Compound	Case	Method	Remark	Work function of the surface without the monolayer [eV]
clean iridium (111) surface	ordered monolayer of the alkyne C8H6 (R-C≡CH → RCC* + ½ H2, R = phenyl), packing density 3.93 molecules/nm², 2 per supercell	BEEF-vdW on rev-vdW-DF2 geometries	not checked against measurements	5.72
clean aluminum (111) surface	ordered monolayer of the phosphonic acid C7H9O3P (R-PO(OH)2 → RPO3H* + ½ H2, R = benzyl), packing density 3.63 molecules/nm², 1 per supercell	r2SCAN+rVV10 on rev-vdW-DF2 geometries	not checked against measurements	4.17
bare Pt(111)	ordered monolayer of the phosphonic acid C12H27O3P (R-PO(OH)2 → RPO3H* + ½ H2, R = dodecyl), 5 molecules per nm², 1 per cell	optB88-vdW on rev-vdW-DF2 geometries	not checked against measurements; noisy by about 0.05 eV	5.99
clean copper (110) surface	ordered monolayer of the carboxylic acid C5H10O2 (R-COOH → RCOO* + ½ H2, R = butyl), packing density 5.58 molecules/nm², 1 per supercell	r2SCAN+rVV10 on rev-vdW-DF2 geometries	not checked against measurements	4.55